Q: What does r2SCAN give for Ti4AuGaC2 (P-6m2)?
A: The formation energy from the elements is -0.83 eV atom⁻¹.

Q: What does LDA give for HfZrS2Te2 (P2/m) (remark: doubtful: it includes the strain energy of another functional's geometry)?
A: The formation energy from the elements is -1.23 eV atom⁻¹.

Q: What does r2SCAN give for ordered Pd5Se0.5S0.5 (P-1)?
A: The formation energy from the elements is -0.09 eV atom⁻¹.

Task: estimate the HSE06 result for Ca2LaYGa4SiGe3 (Cm).
Answer: formation energy from the elements -0.62 eV atom⁻¹